We ran PBEsol on Mg randomly substituted for Al in AlRh [Pm-3m] (c = 25.0/100 per lattice site, or 50% relative to Al sites only) and found that its theoretical density is 7.75 g cm⁻³ and its volume dilatation referred to a perfect lattice of as many sites (uncertain by no less than 0.5 percentage points) is 5.1 %.

When a-Ti45N30O25 (formed by rapid cooling of the melt) is calculated with PBEsol (remark: a learned potential made the glass), the mass per unit volume is 4.61 g cm⁻³.